compound	case	theory	remark	result
hydroxylated wurtzite ZnO(0001) with a bridging OH density of 5.6 × 10¹⁴ cm⁻²	Si atom (in Cl5Si2; bonded to 2 Cl and Si, and to O of the surface) of reacted Si2Cl6 (split into Cl5Si2 (on O) and Cl (on Zn)), coverage 0.92 per nm²	PBEsol ΔSCF on r²SCAN+rVV10 geometries	not checked against measurements; the slab has an unscreened polarization field; other products may be lower	core-level Si 2p3/2 binding-energy shift (relative to Si bonded to 3 Cl and Si in gaseous Si2Cl6) -3.50 eV
aminated monoclinic HfO2(001), with 3.8 bridging NH2 and 3.8 bridging OH per nm²	Si atom (bonded to 4 F, and to O of the surface) of intact adsorbed SiF4, coverage 0.95 per nm²	HSE06 ΔSCF on r²SCAN+rVV10 geometries	not checked against measurements; the surface is metastable, as it has a lower form	core-level Si 2p3/2 binding-energy shift (relative to Si bonded to 4 F in gaseous SiF4) -3.78 eV